Simulation summary

* orthorhombic Hf0.5Zr0.5O2 capacitor with TiN(111) electrodes and an excess of 5.6 oxygen atoms per nm², Hf atom (bonded to 6 O at 2.00 to 2.34 Å and 1 Cl at 2.62 Å; bonded to the added Cl; 2.9 Å into the orthorhombic Hf0.5Zr0.5O2 from the electrode's outer plane that the polarization points towards) at interstitial Cl (1.5 Å into the orthorhombic Hf0.5Zr0.5O2 from the electrode's outer plane that the polarization points towards) in a stack: PBEsol ΔSCF on r²SCAN geometries (remark: atoms' shifts narrowly missed their lab check; one small model of the interface; the oxide has a head-to-head domain wall; includes a wider rearrangement of the stack; atoms move off their sites; a final state screened by an electron from the metal, up to 1 eV under the poorly screened one; the oxide's binding energies are probably too high) difference of the Hf 4f binding energy from that of gaseous HfF4 (the solid's counted from the Fermi level, and the gas's from the vacuum level) -8.26 eV